DFT results

InAs(110) surface, no adsorbates or surface termination groups, reaction H2 → H* + H* (dissociative adsorption), 1.57 nm² slab cell / r2SCAN+rVV10 / TS distance between the H and As atoms that become bonded 1.80 Å / TS distance between the H and In atoms that become bonded 1.87 Å / transition-state interatomic distance of the H–H bond broken in the reaction 1.14 Å / lower-bound estimate of the transition structure's imaginary frequency 1172 1/cm
reaction Co(EtCp)2* → Co(cyclo[C(CHCH3)CHCHCHCH])(EtCp)* + H* on Si-terminated CoSi2(111) precovered with 2.0 (EtCp) per nm², simulation cell of 1.49 nm² in the surface plane / rev-vdW-DF2 (remark: the layer rearranges into a higher form than its reference, and a lower one may exist; the search may have missed a lower arrangement of the layer) / d(C–H) at the transition state for the bond being cleaved 1.68 Å / absolute value of the transition-state imaginary frequency, frozen slab 897 1/cm / transition-state net Bader charge of the adsorbate 0.06 e / ΔZPE‡ (forward) -0.19 eV
4H-silicon carbide, complex formed by a S-on-C substitution and interstitial F, 4H polytype, charge +1, Cs symmetry, local vibrational mode: the only one found about its light atoms, mostly of atoms other than the defect's F, in a phonon gap / DFT-r2SCAN (remark: further local modes may be missing) / fraction of the mode's kinetic energy on a C atom 2.29 Å from the defect's F atom (larger fraction of 2 such atoms) 0.52 / fraction of the mode's kinetic energy on a C atom 2.29 Å from the defect's F atom (smaller fraction of 2 such atoms) 0.10 / fraction of the mode's kinetic energy on a nearby Si atom 0.07 / kinetic energy distribution (KED) fraction for one silicon atom 1.93 Å from the defect's fluorine 0.04 / kinetic energy distribution (KED) fraction for one carbon atom 2.34 Å from the defect's fluorine 0.02
solid Lu(C5H4SiMe3)3 (C5H4SiMe3 has SMILES C[Si](C)(C)c1cc[cH-]c1), molecular crystal, orthorhombic, Pbca, Z = 8 / r2SCAN+rVV10//rev-vdW-DF2 (remark: the same calculation in rev-vdW-DF2 missed its lab check on differences between like compounds) / electronic sublimation energy (no vibrational corrections) 151.3 kJ mol⁻¹ / ΔH_subl at 298 K (est., static energy less 2RT) 146.3 kJ mol⁻¹
vitreous MgAl2O4, reaction Mg-O + HF → Mg-F + H-O of one molecule with one Mg-O bond, one 1.96 Å bond, chosen for its low-lying saddle point, between the attacked Mg (bonded to 5 O) and the leaving O (bonded to 2 Al and 1 Mg, at 109° and 133° to the bond) / PBE0-D3(BJ) on r2SCAN+rVV10 geometries (remark: a learned potential made the glass; the attacked bond doesn't fully break) / calculated Eg (Γ point, TS) 6.10 eV / calculated supercell band gap at Γ in the product state 5.88 eV
CH3N(CH)CH2(a) → CH3N(CH)CH(a) + H(a) on the Pt(111) facet / optB88-vdW//rev-vdW-DF2 (remark: not checked against measurements) / reaction energy relative to isolated adsorbed species, without coadsorbate interactions 0.13 eV
m-ZrO2 (-111) slab in vacuum (P21/c, 6 cation layers), 2×1, bare, 1 Si for Zr per cell (89 Å²), dopants in the topmost cation layer / r2SCAN+rVV10 (remark: not checked against measurements) / solution energy with α-cristobalite consumed and monoclinic ZrO2 released 0.861 eV per Si / change in the vacuum level difference across the slab relative to the undoped slab (surface closer to the dopants minus surface farther away) 0.39 eV
H-containing Si vacancy near the interface of HfO2 on (001) Si, depth 3.1 Å in the Si, upper (001) face against HfO2, interface 1 / DFT-HSE06 (remark: one site in one model; includes a wider rearrangement of the stack; its rebonding leaves an atom further out short of a bond; the passivant doesn't stay bonded at the defect; its depth differs with its charge; not checked against measurements) / H binding energy for a Fermi level at the top of the Si valence band, measured from interstitial H lying 7.9 Å into the Si (positive means bound) 1.92 eV / binding energy with respect to the hydrogen interstitial 7.9 Å deep in the silicon (positive when bound) for a Fermi level in the middle of the silicon band gap 1.92 eV